1. amorphous indium zinc oxide with an atomic In:Zn ratio of 1:3, Zn atom (bonded to 3 O and 1 H; to 4 O without the defect; 1.91 Å from the defect) at an O vacancy holding two H (charge +2; as one H on metal and a hydroxyl; the missing O was bonded to 4 Zn; nearest metals Zn at 1.9 Å, Zn at 1.9 Å, Zn at 2.1 Å, Zn at 3.2 Å and Zn at 3.4 Å): r2SCAN (remark: not checked against measurements; a learned potential made the glass; without the cell's charged background, about 0.2 eV higher per unit of positive charge; with the core hole its sign may differ) initial-state Zn 1s binding-energy shift (relative to its element's mean in the defect-free film) 0.77 eV, initial-state Zn 1s binding-energy shift (relative to the same atom without the defect) 0.98 eV
2. amorphous gallium zinc oxide with an atomic Ga:Zn ratio of 1:2, Zn atom (bonded to 3 O and 1 H; to 4 O without the defect; 1.97 Å from the defect) at an O vacancy holding one H (charge +1; as H on metal; the missing O was bonded to 1 Ga and 3 Zn; nearest metals Ga at 1.9 Å, Zn at 2.0 Å, Zn at 2.5 Å, Zn at 2.6 Å and Zn at 3.5 Å): r2SCAN (remark: not checked against measurements; a learned potential made the glass; without the cell's charged background, about 0.2 eV higher per unit of positive charge; with the core hole its sign may differ) initial-state Zn 1s binding-energy shift (relative to its element's mean in the defect-free film) 0.61 eV, initial-state Zn 1s binding-energy shift (relative to the same atom without the defect) 0.75 eV
3. amorphous In-Ga-Zn-O (In:Ga:Zn = 1:3:6), Zn atom (bonded to 4 O; 3.83 Å from the defect) at an O vacancy holding one H (charge +1; as H on metal; the missing O was bonded to 2 Ga and 1 Zn; nearest metals Ga at 1.8 Å, Ga at 1.8 Å, Zn at 2.6 Å, Zn at 3.2 Å and Ga at 3.4 Å): r2SCAN (remark: not checked against measurements; a learned potential made the glass; without the cell's charged background, about 0.2 eV higher per unit of positive charge; with the core hole its sign may differ) initial-state Zn 1s binding-energy shift (relative to its element's mean in the defect-free film) -0.29 eV, initial-state Zn 1s binding-energy shift (relative to the same atom without the defect) 0.00 eV
4. amorphous indium zinc oxide with an atomic In:Zn ratio of 1:5, Zn atom (bonded to 4 O; 3.75 Å from the defect) at interstitial H (charge -1; as a hydroxyl; nearest metals Zn at 2.3 Å, Zn at 2.5 Å, Zn at 2.5 Å, Zn at 2.5 Å and In at 2.8 Å): r2SCAN (remark: not checked against measurements; a learned potential made the glass; it may ionize in a larger cell; metals trap two of the electrons, and in HSE06 such forms are almost never as stable as charge +1; includes a lasting rearrangement of the glass; without the cell's charged background, about 0.2 eV higher per unit of positive charge; with the core hole its sign may differ) initial-state Zn 1s binding-energy shift (relative to its element's mean in the defect-free film) -0.23 eV, initial-state Zn 1s binding-energy shift (relative to the same atom without the defect) -0.36 eV
5. amorphous In-Ga-Zn-O (In:Ga:Zn = 1:2:1), Zn atom (bonded to 4 O; 3.85 Å from the defect) at an O vacancy holding two H (charge +2; as one H on metal and a hydroxyl; the missing O was bonded to 2 In, 1 Ga and 1 Zn; nearest metals Zn at 2.0 Å, In at 2.2 Å, In at 2.3 Å, Ga at 2.5 Å and In at 3.4 Å): r2SCAN (remark: not checked against measurements; a learned potential made the glass; without the cell's charged background, about 0.2 eV higher per unit of positive charge; with the core hole its sign may differ) initial-state Zn 1s binding-energy shift (relative to its element's mean in the defect-free film) 0.43 eV, initial-state Zn 1s binding-energy shift (relative to the same atom without the defect) 0.01 eV
6. amorphous In-Ga-Zn-O (In:Ga:Zn = 1:3:2), Zn atom (bonded to 5 O; to 4 O without the defect; 3.70 Å from the defect) at an O vacancy holding one H (charge +1; as H on metal; the missing O was bonded to 2 Ga and 1 Zn; nearest metals Ga at 1.8 Å, Zn at 2.0 Å, Ga at 2.8 Å, Zn at 3.3 Å and Ga at 3.5 Å): r2SCAN (remark: not checked against measurements; a learned potential made the glass; includes a lasting rearrangement of the glass; without the cell's charged background, about 0.2 eV higher per unit of positive charge; with the core hole its sign may differ) initial-state Zn 1s binding-energy shift (relative to its element's mean in the defect-free film) 0.02 eV, initial-state Zn 1s binding-energy shift (relative to the same atom without the defect) -0.07 eV
7. amorphous gallium zinc oxide with an atomic Ga:Zn ratio of 1:5, Zn atom (bonded to 4 O; 3.51 Å from the defect) at interstitial H (charge -1; as a hydroxyl; nearest metals Zn at 2.3 Å, Zn at 2.3 Å, Ga at 2.4 Å, Zn at 2.4 Å and Zn at 2.6 Å): r2SCAN (remark: not checked against measurements; a learned potential made the glass; it may ionize in a larger cell; metals trap two of the electrons, and in HSE06 such forms are almost never as stable as charge +1; without the cell's charged background, about 0.2 eV higher per unit of positive charge; with the core hole its sign may differ) initial-state Zn 1s binding-energy shift (relative to its element's mean in the defect-free film) -0.19 eV, initial-state Zn 1s binding-energy shift (relative to the same atom without the defect) 0.03 eV
8. amorphous indium zinc oxide with an atomic In:Zn ratio of 1:2, Zn atom (bonded to 3 O and 1 H; to 4 O without the defect; 1.67 Å from the defect) at an O vacancy holding one H (charge -1; as H on metal; the missing O was bonded to 4 Zn; nearest metals Zn at 1.7 Å, Zn at 1.8 Å, Zn at 2.3 Å, Zn at 3.2 Å and Zn at 3.4 Å): r2SCAN (remark: not checked against measurements; a learned potential made the glass; it may ionize in a larger cell; metals trap two of the electrons, and in HSE06 such forms are almost never as stable as charge +1; includes a lasting rearrangement of the glass; without the cell's charged background, about 0.2 eV higher per unit of positive charge; with the core hole its sign may differ) initial-state Zn 1s binding-energy shift (relative to its element's mean in the defect-free film) 0.42 eV, initial-state Zn 1s binding-energy shift (relative to the same atom without the defect) 0.74 eV